Calculated properties

HSE06+SOC run on monoclinic Sr2GaGeN [P21/m], hole transport finished: thermopower at 900 K for a doping level of 1e+18 cm⁻³ = 198 uV/K, thermopower at 900 K for a doping level of 1e+19 cm⁻³ = 309 uV/K, thermopower at 900 K for a doping level of 1e+20 cm⁻³ = 193 uV/K, thermopower at 900 K for a doping level of 1e+21 cm⁻³ = 52 uV/K
r²SCAN+U run on clinopyroxene CoGeO3 finished: √⟨u²⟩ per Cartesian component for Co at 298 K = 0.074 Å, √⟨u²⟩ per Cartesian component for Ge at 298 K = 0.064 Å, √⟨u²⟩ per Cartesian component for O at 298 K = 0.079 Å
DFT-r2SCAN run on LaAgF4 [P4/mmm] finished: mean atomic volume = 16 A^3/atom
DFT-r2SCAN run on SrBi6O4(PO4)4 [P-1], at 300 K finished: median phonon MFP for thermal transport = 12 nm, median velocity of the phonons responsible for heat conduction = 1.9 km s⁻¹, median lifetime of heat-carrying phonons = 5.8 ps
DFT-r2SCAN run on monoclinic PbTi3O7 [P21/m] finished: a-axis CTE at room temperature = 6.7 ppm/°C, coefficient of linear thermal expansion (CLTE) parallel to b at room temperature = 9.5 ppm/°C, axial thermal expansivity α_c at room temperature = 11.9 ppm/°C
HSE06+SOC run on monoclinic PtAu2F6 [P21/c] finished: Seebeck coefficient α at 900 K without doping = 124 uV/K
HSE06+SOC run on rhombohedral HfS2 [R-3m], electron carriers finished: thermopower at 900 K for a doping level of 1e+18 cm⁻³ = -686 uV/K, thermopower at 900 K for a doping level of 1e+19 cm⁻³ = -488 uV/K, thermopower at 900 K for a doping level of 1e+20 cm⁻³ = -292 uV/K, thermopower at 900 K for a doping level of 1e+21 cm⁻³ = -122 uV/K
HSE06+SOC run on orthorhombic RbGaCl4 [Pnma], electron carriers finished: thermopower at 600 K for a doping level of 1e+18 cm⁻³ = -504 uV/K, thermopower at 600 K for a doping level of 1e+19 cm⁻³ = -309 uV/K, thermopower at 600 K for a doping level of 1e+20 cm⁻³ = -136 uV/K, thermopower at 600 K for a doping level of 1e+21 cm⁻³ = -52 uV/K
DFT-r2SCAN run on orthorhombic Mn3C [Pnma] finished: s11(0 K) = 3.76 1/TPa, s22(0 K) = 5.22 1/TPa, s33(0 K) = 4.55 1/TPa, s12(0 K) = -0.35 1/TPa, s13(0 K) = -0.80 1/TPa, s23(0 K) = -0.97 1/TPa
DFT-r2SCAN run on orthorhombic Ti3GeO8 [C222] finished: electron polaron coupling constant α = 2.01, polaron binding energy E_pol (electron) = 190 meV, polaron mass for electrons = 1.7 mₑ, mean longitudinal optical phonon energy = 93 meV
DFT-r2SCAN run on rhombohedral GaAl7O12 [R-3] finished: maximum phonon wavenumber = 883 cm⁻¹, highest LO phonon frequency at Γ = 883 cm⁻¹, average phonon wavenumber = 486 cm⁻¹, Debye temperature from the mean phonon frequency = 932 K, largest phonon band gap = 0 cm⁻¹, phonon zero-point energy E_ZP = 90.4 meV/atom
r²SCAN+SOC run on theta-TaN, electron carriers (remark: The undoped crystal's own electrons and holes change the coefficient by 10 μV/K or more up to 10²⁰ per cm³ at 300 K, up to 10²⁰ at 600 K and up to 10²¹ at 900 K, and the second set's often at heavier doping and lower temperature too. Those values, of which some even have their sign reversed, hang on the overlap, and on giving electrons and holes the same relaxation time. r2SCAN can close a real gap. HSE06 gives these bands no gap) finished: highest power factor normalised by the relaxation time at room temperature = 5.6 ×10¹⁰ W/(m K² s), highest power factor normalised by the relaxation time at 600 K = 15 ×10¹⁰ W/(m K² s), highest power factor normalised by the relaxation time at 900 K = 25 ×10¹⁰ W/(m K² s)